| crystal | symmetry | theory | remark | result |
|---|---|---|---|---|
| AlCrW2O8 | P2/c | HSE | - | computed smallest direct band-gap energy Eg,dir 1.42 eV |
| monoclinic Tl₂LaNpS₄ | P2/m | r2SCAN+rVV10 shifted to the HSE06 gap | - | computed blueshift of the absorption onset from the bandgap 0.29 eV; threshold energy for direct absorption of 10 per micrometer 2.58 eV; direct absorption coefficient at 589 nm 0.071 per μm; ideal solar cell efficiency η (thickness L = 0.5 μm, direct absorption) 14.8 % |
| NaPuCl5 | C2/c | r2SCAN+U | - | avg. Bader charge (Na) 0.90 e; avg. Bader charge (Pu) 2.32 e; avg. Bader charge (Cl) -0.64 e |
| VRuIr6 | P4/mmm | r²SCAN | - | average QTAIM atomic volume of V 8.5 Å3; average QTAIM atomic volume of Ru 12.4 Å3; average QTAIM atomic volume of Ir 15.1 Å3 |
| triclinic C₁₀H₈Cl₃NOS | P1̄ | r2SCAN+rVV10 | - | avg. Bader charge (C) 0.23 e; avg. Bader charge (H) 0.09 e; avg. Bader charge (O) -1.24 e; avg. Bader charge (N) -1.27 e; avg. Bader charge (S) 0.07 e; avg. Bader charge (Cl) -0.18 e |
| monoclinic Cr₂NiRh₆ | C2/m | r²SCAN | - | product of resistivity and electron mean free path along the least favourable axis 9.35 ×10⁻¹⁶ Ω m²; charge-current spin polarization Pj 57 % |
| La4PtPTe2 | P2/m | r2SCAN+rVV10 | - | interband ε2 at 0.5 eV 32; interband ε2 at 0.75 eV 15; interband ε2 at 1 eV 8.8; interband ε2 at 1.25 eV 6.1; interband ε2 at 1.5 eV 4.3; interband ε2 at 2 eV 3.9 |
| hexagonal Nd₇Pt₃ | P6₃mc | r²SCAN | - | bandwidth of hyperbolic dispersion 0.00 eV; average imaginary part of the interband relative permittivity (800–2500 nm) 48 |
| triclinic C₁₄H₁₂N₂O | P1̄ | r2SCAN+rVV10 | - | C 2p orbital occupancy per atom 2.7; occupied C 2p band centre relative to the VBM -4.79 eV; H 1s orbital occupancy per atom 0.7; occupied H 1s band centre relative to the VBM -5.36 eV; O 2p orbital occupancy per atom 4.7; occupied O 2p band centre relative to the VBM -3.22 eV |
| orthorhombic La₄SnCSb | Cmcm | r²SCAN | - | computed band gap 0.0 eV |
| tetragonal Y₂RhPd₃Ge₄ | P4̄m2 | r²SCAN | - | avg. Bader charge (Y) 1.78 e; avg. Bader charge (Rh) -0.67 e; avg. Bader charge (Pd) -0.89 e; avg. Bader charge (Ge) -0.06 e |
| orthorhombic Sc₁₁Ir₄Sn₉ | Cmmm | r²SCAN | - | Fermi-level density of states g(EF) in the presence of SOC 0.46 per eV per atom |
| hexagonal La₃CoInS₇ | P6₃ | r²SCAN | - | pressure coefficient of the band gap dE_g/dP -53.2 meV/GPa; computed slope of Eg versus the natural logarithm of volume 2.91 eV; computed change in the smallest direct energy gap per unit volumetric strain 2.91 eV; logarithmic derivative of the magnetic moment with respect to volume -0.02; bulk modulus of elasticity 54.8 GPa |
| monoclinic Ca₅Co₂Sc₂O₁₂ | C2 | r2SCAN+U | - | net magnetization 0.0 μ_B/atom |
| PdSiTe4 | Cmc21 | r2SCAN+rVV10 | - | product of resistivity and electron mean free path along the least favourable axis 100 ×10⁻¹⁶ Ω m² |
| monoclinic Na₂BeGeO₄ | P2₁/c | r2SCAN shifted to the HSE06 gap | - | n (λ = 589 nm, E at 26° to c) 1.63; b-axis refractive index at 589 nm 1.64; refractive index at 589 nm in a direction 26° from the a axis 1.65 |
| Zr2Au2Zn15 | R-3m | r²SCAN | - | Zr 4d orbital occupancy per atom 3.7; EF-referenced center of mass of the occupied Zr 4d partial DOS -1.91 eV; Au 5d orbital occupancy per atom 9.7; EF-referenced center of mass of the occupied Au 5d partial DOS -5.15 eV; Zn 3d orbital occupancy per atom 10; EF-referenced center of mass of the occupied Zn 3d partial DOS -7.86 eV |
| monoclinic Ce₂Rh₂Ga | C2/c | r²SCAN | - | rigidity modulus 22.8 GPa; Young's modulus 62.8 GPa; Poisson's ratio ν 0.38; mass density 8.83 g/cm^3; bulk modulus of elasticity 85.7 GPa; universal anisotropy 1.2 |
| gittinsite (CaZrSi₂O₇) | - | r²SCAN | - | absolute value of the nuclear quadrupole coupling constant of zirconium 26.7 MHz; highest Zr NQR frequency 7.13 MHz; principal component of the electric field gradient at the silicon site 1.91 ×10²¹ V/m²; asymmetry parameter of the electric field gradient at Si 0.77 |
| orthorhombic AuScOSe | P222₁ | HSE | - | computed band gap 2.2 eV |
| monoclinic BaPdAuSb₂ | P2₁/m | r2SCAN+rVV10 | - | bandwidth of hyperbolic dispersion 0.00 eV; average imaginary part of the interband relative permittivity (800–2500 nm) 32 |
| tetragonal CaCo₄P₂ | P4₂/mnm | r²SCAN | - | 450 nm reflectance 52 %; 550 nm reflectance 52 %; 633 nm reflectance 57 %; 650 nm reflectance 58 % |
| hexagonal Yb₅CuSn₃ | P6₃/mcm | r²SCAN | - | magnitude of ms(Yb) with SOC 0.18 μ_B |
| monoclinic MnFeO₄ | P2/c | r2SCAN+U | - | principal component of the electric field gradient at the manganese site -0.91 ×10²¹ V/m²; asymmetry parameter of the electric field gradient at Mn 0.21; absolute value of the nuclear quadrupole coupling constant of manganese 7.24 MHz; highest Mn NQR frequency 2.15 MHz; principal component of the electric field gradient at the iron site 2.03 ×10²¹ V/m²; asymmetry parameter of the electric field gradient at Fe 0.92 |
| K4CuMg3F12 | Im-3m | r2SCAN shifted to the HSE06 gap | - | threshold energy for direct absorption of 10 per micrometer 9.12 eV; direct absorption coefficient at 589 nm 0.00 per μm; ideal solar cell efficiency η (thickness L = 0.5 μm, direct absorption) 0.0 % |
| orthorhombic CaMg₃Pd | Cmmm | r²SCAN | - | stiffness coefficient c44 34.2 GPa; stiffness coefficient c55 33.9 GPa; stiffness coefficient c66 18.6 GPa |
| trigonal BaLaAu₂Sn₂ | P3̄m1 | r²SCAN | - | λ_dip (reflectance) 400 nm; reflectance at the local minimum of the reflection spectrum 33 % |
| Ho3NbO7 | P-1 | r2SCAN shifted to the HSE06 gap | 4f levels left out | threshold energy for direct absorption of 1 per micrometer 4.71 eV; computed blueshift of the absorption onset from the bandgap 0.28 eV; threshold energy for direct absorption of 10 per micrometer 5.06 eV; direct absorption coefficient at 589 nm 0.00 per μm; ideal solar cell efficiency η (thickness L = 0.5 μm, direct absorption) 0.0 % |
| trigonal MgPuS₂ | P3̄m1 | r²SCAN | - | avg. Bader charge (Mg) 1.71 e; avg. Bader charge (Pu) 1.43 e; avg. Bader charge (S) -1.57 e |
| tetragonal ZrPd₅Zn | P4/mmm | r²SCAN | - | bare intraband plasma frequency ħω_p 4.32 eV; minimum principal-axis bare plasma energy ħω_p,min 4.18 eV; lowest plasmon energy 9.45 eV; absorptance averaged over the solar spectrum in the opaque limit 47 %; luminous transmittance T_lum for a 10 nm thin film 12 %; bandwidth of hyperbolic dispersion 0.00 eV |
| BaCu2Te2Se6 | P-1 | r2SCAN+rVV10 | - | atomic volume 27 Å^3/atom |
| ScZr3C2S2 | P3m1 | r²SCAN | - | real relative permittivity (n² − k²) at 633 nm 4.3; imaginary part of the dielectric function at 633 nm 8.9 |